When an O atom (bonded to 4 In; 3.45 Å from the defect) at an O vacancy holding two H (charge 0; as two H on metals; the missing O was bonded to 3 In; nearest metals In at 2.0 Å, In at 2.3 Å, In at 2.5 Å, Zn at 2.9 Å and In at 3.4 Å) in amorphous In-Zn oxide (In:Zn = 5:1) is calculated with r²SCAN (remark: not checked against measurements; a learned potential made the glass; with the core hole its sign may differ), the O 1s binding energy shift without final-state effects, relative to the O average in the defect-free film is 0.15 eV and the change in the atom's initial-state O 1s binding energy on introducing the defect is 0.02 eV. We ran r²SCAN on an O atom (bonded to 4 In; 3.91 Å from the defect) at an O vacancy holding two H (charge 0; as two H on metals; the missing O was bonded to 3 In; nearest metals In at 2.2 Å, In at 2.3 Å, In at 2.4 Å, In at 3.2 Å and In at 3.2 Å) in amorphous In2O3 (remark: not checked against measurements; a learned potential made the glass; with the core hole its sign may differ) and found that its O 1s binding energy shift without final-state effects, relative to the O average in the defect-free film is 0.22 eV and its change in the atom's initial-state O 1s binding energy on introducing the defect is -0.03 eV. When an O atom (bonded to 3 In; 2.97 Å from the defect) at an O vacancy holding one H (charge +1; as H on metal; the missing O was bonded to 2 In and 1 Ga; nearest metals Ga at 2.0 Å, In at 2.1 Å, In at 2.2 Å, In at 3.4 Å and In at 3.6 Å) in amorphous In-Ga oxide (In:Ga = 2:1) is calculated with r²SCAN (remark: not checked against measurements; a learned potential made the glass; includes a lasting rearrangement of the glass; without the cell's charged background, about 0.2 eV higher per unit of positive charge; with the core hole its sign may differ), the O 1s binding energy shift without final-state effects, relative to the O average in the defect-free film is -0.11 eV and the change in the atom's initial-state O 1s binding energy on introducing the defect is 0.17 eV. When an O atom (bonded to 4 Zn; 3.11 Å from the defect) at an O vacancy (charge +2; the missing O was bonded to 2 Ga and 2 Zn; nearest metals Zn at 2.1 Å, Ga at 2.2 Å, Ga at 2.5 Å, Zn at 2.6 Å and Zn at 3.1 Å) in amorphous Ga-Zn-O with Ga:Zn = 1:2 is calculated with r²SCAN (remark: not checked against measurements; a learned potential made the glass; includes a lasting rearrangement of the glass; without the cell's charged background, about 0.2 eV higher per unit of positive charge; with the core hole its sign may differ), the O 1s binding energy shift without final-state effects, relative to the O average in the defect-free film is 0.15 eV and the change in the atom's initial-state O 1s binding energy on introducing the defect is 0.10 eV. When an O atom (bonded to 3 Ga; to 2 Ga without the defect; 3.96 Å from the defect) at interstitial H (charge +1; as a hydroxyl; nearest metals Ga at 2.4 Å, Ga at 2.5 Å, Ga at 2.9 Å, In at 3.0 Å and Ga at 3.1 Å) in amorphous In-Ga-O with In:Ga = 1:5 is calculated with r²SCAN (remark: not checked against measurements; a learned potential made the glass; includes a lasting rearrangement of the glass; without the cell's charged background, about 0.2 eV higher per unit of positive charge; with the core hole its sign may differ), the O 1s binding energy shift without final-state effects, relative to the O average in the defect-free film is 0.36 eV and the change in the atom's initial-state O 1s binding energy on introducing the defect is 1.02 eV. When an O atom (bonded to 1 Ga and 3 Zn; 3.90 Å from the defect) at an O vacancy with one H 3.0 Å away (charge -1; as H on metal; the missing O was bonded to 1 In and 2 Zn; the metals nearest to the vacant site are In at 1.5 Å, Zn at 1.7 Å, Zn at 2.6 Å, Ga at 3.1 Å and Zn at 3.1 Å) in a-InGaZnO (In:Ga:Zn = 1:1:4) is calculated with r²SCAN (remark: not checked against measurements; a learned potential made the glass; metals trap two of the electrons, and in HSE06 such forms are almost never as stable as charge +1; without the cell's charged background, about 0.2 eV higher per unit of positive charge; with the core hole its sign may differ), the O 1s binding energy shift without final-state effects, relative to the O average in the defect-free film is 0.15 eV and the change in the atom's initial-state O 1s binding energy on introducing the defect is -0.12 eV. We ran r²SCAN on an O atom (of a hydroxyl; neighbours Zn at 1.99 Å (which has 4 O), In at 2.27 Å (6 O), In at 2.36 Å (6 O); H at 0.967 Å; 0.97 Å from the defect) at interstitial H (charge +1; as a hydroxyl; nearest metals Zn at 2.4 Å, In at 2.6 Å, In at 2.7 Å, Zn at 2.9 Å and Zn at 3.0 Å) in a-InGaZnO (In:Ga:Zn = 1:1:2) (remark: not checked against measurements; a learned potential made the glass; without the cell's charged background, about 0.2 eV higher per unit of positive charge; with the core hole its sign may differ) and found that its O 1s binding energy shift without final-state effects, relative to the O average in the defect-free film is 0.97 eV and its change in the atom's initial-state O 1s binding energy on introducing the defect is 1.91 eV. We ran r²SCAN on an O atom (bonded to 2 In and 2 Ga; 2.81 Å from the defect) at an O vacancy (charge 0; the missing O was bonded to 2 In and 1 Ga; nearest metals Ga at 1.5 Å, In at 1.8 Å, In at 2.3 Å, Ga at 3.4 Å and Ga at 3.4 Å) in amorphous In-Ga oxide (In:Ga = 1:2) (remark: not checked against measurements; a learned potential made the glass; with the core hole its sign may differ) and found that its O 1s binding energy shift without final-state effects, relative to the O average in the defect-free film is 0.26 eV and its change in the atom's initial-state O 1s binding energy on introducing the defect is 0.11 eV. We ran r²SCAN on an O atom (bonded to 1 In and 2 Zn; to 1 In and 3 Zn without the defect; 2.26 Å from the defect) at an O vacancy holding one H (charge +1; as H on metal; the missing O was bonded to 1 In and 3 Zn; nearest metals Zn at 2.1 Å, Zn at 2.2 Å, Zn at 2.4 Å, In at 2.4 Å and Zn at 3.1 Å) in amorphous In-Zn oxide (In:Zn = 1:5) (remark: not checked against measurements; a learned potential made the glass; without the cell's charged background, about 0.2 eV higher per unit of positive charge; with the core hole its sign may differ) and found that its O 1s binding energy shift without final-state effects, relative to the O average in the defect-free film is 0.01 eV and its change in the atom's initial-state O 1s binding energy on introducing the defect is 0.05 eV. When an O atom (bonded to 2 Ga and 2 Zn; to 3 Ga without the defect; 2.52 Å from the defect) at an O vacancy (charge +2; the missing O was bonded to 2 Ga and 1 Zn; nearest metals Zn at 2.2 Å, Ga at 2.4 Å, Ga at 2.9 Å, Zn at 3.3 Å and Ga at 3.3 Å) in amorphous Ga-Zn-O with Ga:Zn = 5:1 is calculated with r²SCAN (remark: not checked against measurements; a learned potential made the glass; includes a lasting rearrangement of the glass; without the cell's charged background, about 0.2 eV higher per unit of positive charge; with the core hole its sign may differ), the O 1s binding energy shift without final-state effects, relative to the O average in the defect-free film is -0.25 eV and the change in the atom's initial-state O 1s binding energy on introducing the defect is 0.07 eV. We ran r²SCAN on an O atom (bonded to 3 In; 2.80 Å from the defect) at an O vacancy with one H 3.7 Å away (charge -1; as H on metal; the missing O was bonded to 2 In and 2 Zn; the metals nearest to the vacant site are Zn at 1.8 Å, In at 2.0 Å, Zn at 2.3 Å, In at 2.7 Å and In at 3.4 Å) in a-InGaZnO (In:Ga:Zn = 5:1:6) (remark: not checked against measurements; a learned potential made the glass; it may ionize in a larger cell; metals trap two of the electrons, and in HSE06 such forms are almost never as stable as charge +1; without the cell's charged background, about 0.2 eV higher per unit of positive charge; with the core hole its sign may differ) and found that its O 1s binding energy shift without final-state effects, relative to the O average in the defect-free film is -0.33 eV and its change in the atom's initial-state O 1s binding energy on introducing the defect is -0.31 eV. When an O atom (bonded to 2 In and 1 Ga; to 2 In and 2 Ga without the defect; 3.17 Å from the defect) at an O vacancy holding one H (charge -1; as H on metal; the missing O was bonded to 1 In, 1 Ga and 2 Zn; nearest metals Zn at 1.3 Å, Ga at 1.9 Å, Zn at 1.9 Å, In at 2.6 Å and Ga at 3.2 Å) in non-crystalline InGaZnO4 formed by cooling at 3 kelvin per picosecond is calculated with r²SCAN (remark: not checked against measurements; a learned potential made the glass; it may ionize in a larger cell; metals trap two of the electrons, and in HSE06 such forms are almost never as stable as charge +1; without the cell's charged background, about 0.2 eV higher per unit of positive charge; with the core hole its sign may differ), the O 1s binding energy shift without final-state effects, relative to the O average in the defect-free film is -0.43 eV and the change in the atom's initial-state O 1s binding energy on introducing the defect is -0.17 eV. We ran r²SCAN on an O atom (bonded to 3 In and 2 Zn; 4.00 Å from the defect) at an O vacancy holding one H (charge -1; as H on metal; the missing O was bonded to 1 In and 2 Zn; nearest metals Zn at 1.8 Å, In at 1.9 Å, Zn at 1.9 Å, In at 3.1 Å and Ga at 3.5 Å) in amorphous In-Ga-Zn oxide (In:Ga:Zn = 3:1:2) (remark: not checked against measurements; a learned potential made the glass; it may ionize in a larger cell; metals trap two of the electrons, and in HSE06 such forms are almost never as stable as charge +1; without the cell's charged background, about 0.2 eV higher per unit of positive charge; with the core hole its sign may differ) and found that its O 1s binding energy shift without final-state effects, relative to the O average in the defect-free film is -0.01 eV and its change in the atom's initial-state O 1s binding energy on introducing the defect is -0.15 eV. When an O atom (neighbours Ga at 1.79 Å (which has 4 O), Ga at 1.84 Å (4 O), Zn at 2.00 Å (5 O); 3.18 Å from the defect) at an O vacancy holding one H (charge +1; as H on metal; the missing O was bonded to 2 Ga and 1 Zn; nearest metals Ga at 1.8 Å, Zn at 2.1 Å, Ga at 2.8 Å, Zn at 2.9 Å and Ga at 3.2 Å) in amorphous Ga-Zn-O with Ga:Zn = 1:1 is calculated with r²SCAN (remark: not checked against measurements; a learned potential made the glass; without the cell's charged background, about 0.2 eV higher per unit of positive charge; with the core hole its sign may differ), the O 1s binding energy shift without final-state effects, relative to the O average in the defect-free film is 0.43 eV and the change in the atom's initial-state O 1s binding energy on introducing the defect is 0.27 eV. When an O atom (bonded to 1 Ga and 2 Zn; 3.04 Å from the defect) at an O vacancy with one H 3.8 Å away (charge -1; as H on metal; the missing O was bonded to 3 Ga; the metals nearest to the vacant site are Ga at 1.4 Å, In at 2.1 Å, Zn at 2.4 Å, Ga at 3.3 Å and Ga at 3.4 Å) in a-InGaZnO (In:Ga:Zn = 1:3:2) is calculated with r²SCAN (remark: not checked against measurements; a learned potential made the glass; metals trap two of the electrons, and in HSE06 such forms are almost never as stable as charge +1; without the cell's charged background, about 0.2 eV higher per unit of positive charge; with the core hole its sign may differ), the O 1s binding energy shift without final-state effects, relative to the O average in the defect-free film is -0.45 eV and the change in the atom's initial-state O 1s binding energy on introducing the defect is 0.02 eV. When an O atom (bonded to 3 In and 1 Zn; 2.93 Å from the defect) at interstitial H (charge -1; as H on metal; nearest metals Zn at 1.6 Å, In at 1.9 Å, Zn at 2.2 Å, In at 3.2 Å and In at 3.2 Å) in amorphous In-Zn-O with In:Zn = 1:1 is calculated with r²SCAN (remark: not checked against measurements; a learned potential made the glass; usually not the lowest form at this charge; without the cell's charged background, about 0.2 eV higher per unit of positive charge; with the core hole its sign may differ), the O 1s binding energy shift without final-state effects, relative to the O average in the defect-free film is 0.01 eV and the change in the atom's initial-state O 1s binding energy on introducing the defect is -0.14 eV.